Computed values

Formula	Space group	Case	Method	Remark	Maximum zone-center phonon frequency (no LO-TO splitting) [cm⁻¹]
tetragonal Ba₂VO₄	I4/mmm, tetragonal	-	hybrid DFT (HSE06)	without LO-TO splitting	587
monoclinic ordered Cs₁.₅K₀.₅AuP	Pm, monoclinic	lattice fixed to that of Cs₃KAg₂P₂	DFT-PBEsol	without LO-TO splitting	309
trigonal K₃Ga₃S₃Te₂Se	P31m, trigonal	-	rVV10	without LO-TO splitting	278
δ-AuSn	-	-	vdW-DF	without LO-TO splitting	129
hexagonal Li₂Sr₂PBi	P6̄m2, hexagonal	-	DFT-PBEsol	without LO-TO splitting	428
L12 CrNi3	Pm-3m	+2% uniaxial strain along [001], other dimensions held	DFT-PBEsol	without LO-TO splitting	277
NaBiHf2O6	Imm2	-2% uniaxial strain along [001]	hybrid DFT (HSE06)	without LO-TO splitting	809
tetragonal Pd₄CuGaAs	P4/mmm, tetragonal	-	DFT-PBEsol	without LO-TO splitting	232
monoclinic Ba₂MgIn₃	Cm, monoclinic	(001)-plane biaxial strain: +0.75%	DFT (r2SCAN)	without LO-TO splitting	210
trigonal HgCd₂SSe₂	P3m1, trigonal	lattice fixed to that of HgZn₂SSe₂	DFT (r2SCAN)	without LO-TO splitting	332
triclinic VNIBr₃	P1̄, triclinic	-	HSE06+D3(BJ)	without LO-TO splitting	1116
orthorhombic ordered In₀.₂₅Al₀.₇₅P₀.₅As₀.₅	Amm2, orthorhombic	-	DFT (r2SCAN)	without LO-TO splitting	408
As3BN4	P-43m	-	DFT (r2SCAN)	without LO-TO splitting	760
hexagonal ScZr₂Zn₆	P6/mmm, hexagonal	-	PET-OMat-S (machine-learned potential)	without LO-TO splitting	236
tetragonal Na₆S₂Se	I4/mmm, tetragonal	-	DFT-PBEsol	without LO-TO splitting	257
trigonal magnesium antimonate	P3̄1m, trigonal	-	r²SCAN+D3(BJ)-ATM	without LO-TO splitting	666